NiAl<sub>2</sub> in P-3m1, #164, biaxially strained by +1% in the (0001) plane
functional: r²SCAN
theoretical E<sub>g</sub>: 0.00 eV

CdHfO3 in Pm-3m
functional: GGA-PBE
theoretical E<sub>g</sub>: 0.00 eV

ordered Ge<sub>0.5</sub>Si<sub>0.5</sub>O<sub>2</sub> in C2, #5, at a pressure of 4 GPa
functional: HSE06@PBE
theoretical E<sub>g</sub>: 6.35 eV

WMoN2 in Pmm2, +6.75% shear strain between [010] and [100]
functional: rev-vdW-DF2
theoretical E<sub>g</sub>: 0.00 eV